Task: estimate the ωB97M-V/SMD//B3LYP-D4 result for the aqueous cleavage of the Si-Si bond of Si(OH)-Si at a corner of a ten-atom cage cut from silicon and capped with H, as on a (111) face (a cluster model of silicon) by F⁻ with NH4⁺ (3 further explicit waters, etchant at 1 mol/L, its parts already together, associative path) (remark: this method missed its lab check).
Answer: Gibbs energy of the reactant complex relative to the separated reactants (25 °C) 16.5 kJ/mol, Gibbs energy of the first transition state relative to the separated reactants (Si-F forms, 25 °C) 48.8 kJ/mol, Gibbs energy of the first intermediate relative to the separated reactants (adduct, 25 °C) 33.7 kJ/mol, Gibbs energy of the second intermediate relative to the separated reactants (with the bond broken and a new group on the center, 25 °C) 44.3 kJ/mol, Gibbs energy of the third transition state relative to the separated reactants (H transfer, 25 °C) 68.2 kJ/mol and Gibbs energy of the product complex relative to the separated reactants (25 °C) -47.2 kJ/mol

Task: estimate the DD-PBE0 on HSE06 geometries result for a scandium-on-aluminum substitution in alpha-Al2O3 (R-3c) (charge -1, spin 1/2, about C1 symmetry, nucleus: O with 3 Al at 1.81 to 1.95 Å and 1 Sc at 2.19 Å, 2.19 Å from the atom with the most spin, the highest in isotropic coupling's size of 3 such).
Answer: isotropic ¹⁷O hyperfine coupling a -6.13 MHz, axial ¹⁷O hyperfine coupling b (A∥ = a + 2b) -1.57 MHz, quadrupole coupling eQVzz/h of ¹⁷O 2.96 MHz and net spin on the atom (in its Voronoi cell) 0.019 electrons